Simulation summary

formula	symmetry	case	method	result
KIO2F2	Pca21	(100) surface, 4.1 Å film	HSE	mean distance to the closest neighbouring atom 2.004 Å; slab thickness between the outermost nuclei 2.527 Å; shortest interatomic contact 1.756 Å
PtSnMoS6	P312	sheet, 3 layers	r2SCAN+rVV10	mean distance to the closest neighbouring atom 2.399 Å; vertical height h between the lowest and highest atoms 13.76 Å; average interlayer spacing 5.548 Å
orthorhombic Ba2CdBi2(100) slab	Cmc21, No. 36	5.0 Å film	HSE	mean distance to the closest neighbouring atom 3.078 Å; slab thickness between the outermost nuclei 7.538 Å; shortest interatomic contact 2.887 Å
cubic SnAu(110) slab	Pm-3m, No. 221	14.8 Å film	r²SCAN	mean distance to the closest neighbouring atom 2.968 Å; slab thickness between the outermost nuclei 12.57 Å; shortest interatomic contact 2.940 Å
CsNdS2	R-3m	(11-20) surface, 6.3 Å film	GGA-PBEsol	mean distance to the closest neighbouring atom 2.885 Å; slab thickness between the outermost nuclei 4.752 Å; shortest interatomic contact 2.644 Å
tetragonal Zr5Fe4Rh(110) slab	P4/mmm, No. 123	8.9 Å film	r²SCAN	mean distance to the closest neighbouring atom 2.695 Å; slab thickness between the outermost nuclei 6.999 Å; shortest interatomic contact 2.638 Å
trigonal AuSnAs(11-20) slab	P3m1, No. 156	9.8 Å film	r²SCAN	mean distance to the closest neighbouring atom 2.667 Å; slab thickness between the outermost nuclei 7.834 Å; shortest interatomic contact 2.586 Å
tetragonal Cs2AgCl7(010) slab	I4/mmm, No. 139	7.6 Å film	HSE	mean distance to the closest neighbouring atom 2.559 Å; slab thickness between the outermost nuclei 7.112 Å; shortest interatomic contact 2.269 Å